{"compound": "orthorhombic EuB2O3F2", "space_group": "Pnc2", "method": "r2SCAN meta-GGA", "remark": "the magnetic order is undecided", "largest atomic moment [μB]": 6.82, "magnetisation [T]": 1.05, "lead of parallel spins over the best other order [meV per magnetic atom]": 0.0}
{"compound": "SrBCF", "space_group": "Cmce", "method": "r2SCAN meta-GGA", "density [g/cm³]": 4.06, "energy above competing phases [meV/atom]": 29, "cohesive energy [eV/atom]": 5.92}
{"compound": "orthorhombic K2VO3", "space_group": "Cmcm", "method": "r2SCAN+U+rVV10", "volume [Å³/atom]": 15.1}
{"compound": "monoclinic Cu3Be2B2S7", "space_group": "C2", "method": "GGA-PBE", "density [g/cm³]": 3.63, "energy above competing phases [meV/atom]": 3, "cohesive energy [eV/atom]": 4.24, "states at Fermi level [per eV per atom]": 0.45}
{"compound": "NaW2N3", "space_group": "R3m", "method": "r2SCAN meta-GGA", "density [g/cm³]": 11.29, "energy above competing phases [meV/atom]": -92, "cohesive energy [eV/atom]": 5.87, "states at Fermi level [per eV per atom]": 0.13}
{"compound": "K2NiC2", "space_group": "P-3m1", "method": "r2SCAN meta-GGA", "volume [Å³/atom]": 22.3}
{"compound": "cubic LiPd3", "space_group": "Pm-3m", "method": "GGA-PBE", "calculated band gap [eV]": 0.00}
{"compound": "orthorhombic Y3Ni", "space_group": "Pnma", "method": "GGA-PBE", "formation energy [eV/atom]": -0.25}
{"compound": "monoclinic LiAgAl2S4", "space_group": "Pc", "method": "r2SCAN meta-GGA", "density [g/cm³]": 3.00, "energy above competing phases [meV/atom]": 0, "cohesive energy [eV/atom]": 4.12}
{"compound": "orthorhombic Ti2Fe2GeSi", "space_group": "Pmc2_1", "method": "r2SCAN meta-GGA", "net magnetic moment [μB/atom]": 0.67}
{"compound": "cubic MgInF3", "space_group": "Pm-3m", "method": "r2SCAN+rVV10", "density [g/cm³]": 4.89, "energy above competing phases [meV/atom]": 93, "cohesive energy [eV/atom]": 4.41}
{"compound": "Sr2LaVO6", "space_group": "Cmc21", "method": "r2SCAN meta-GGA", "density [g/cm³]": 4.67, "energy above competing phases [meV/atom]": 3, "cohesive energy [eV/atom]": 6.17}
{"compound": "PaOF3", "space_group": "P4122", "method": "r2SCAN meta-GGA", "net magnetic moment [μB/atom]": 0.00}
{"compound": "orthorhombic AgBa2O3", "space_group": "Immm", "method": "r2SCAN meta-GGA", "density [g/cm³]": 6.55, "energy above competing phases [meV/atom]": -44, "cohesive energy [eV/atom]": 4.62}
{"compound": "β-barium fluorozirconate", "method": "r2SCAN meta-GGA", "bulk modulus [GPa]": 68}
{"compound": "orthorhombic Ba4Mn2OS5", "space_group": "C222_1", "method": "a learned potential, on a structure that the potential relaxed and DFT didn't", "volume by a learned potential, on a structure that it relaxed and DFT didn't [Å³ per atom]": 26.16, "formation energy by a learned potential, on a structure that it relaxed and DFT didn't [eV per atom]": -2.107, "energy above rivals by a learned potential, on a structure that it relaxed and DFT didn't [meV per atom]": 75}
{"compound": "Y3ScIn4", "space_group": "Im-3m", "method": "GGA-PBE", "bulk modulus [GPa]": 59}
{"compound": "monoclinic LuY2O4I", "space_group": "C2/m", "method": "HSE06 hybrid DFT", "formation energy [eV/atom]": -3.37}
{"compound": "tetragonal PaNiC2", "space_group": "P4/nmm", "method": "r2SCAN meta-GGA", "calculated band gap [eV]": 0.00}
{"compound": "MoFeP", "space_group": "P-62m", "method": "GGA-PBE", "largest atomic moment [μB]": 0.28, "magnetisation [T]": 0.13, "size of the spin polarisation at Fermi level [%]": 1, "lead of parallel spins over the best other order [meV per magnetic atom]": 0.0}
{"compound": "orthorhombic MnPt3O6", "space_group": "Cmmm", "method": "r2SCAN+U", "volume [Å³/atom]": 11.4}
{"compound": "cubic MnRuPd6", "space_group": "Fm-3m", "method": "r2SCAN meta-GGA", "volume [Å³/atom]": 14.9}
{"compound": "monoclinic lanthanum diantimonide", "space_group": "C2/m", "method": "r2SCAN meta-GGA", "volume [Å³/atom]": 30.4}
{"compound": "hexagonal Li5Zn2Si", "space_group": "P-6m2", "method": "GGA-PBE", "density [g/cm³]": 2.40, "energy above competing phases [meV/atom]": 106, "cohesive energy [eV/atom]": 1.99, "states at Fermi level [per eV per atom]": 0.46}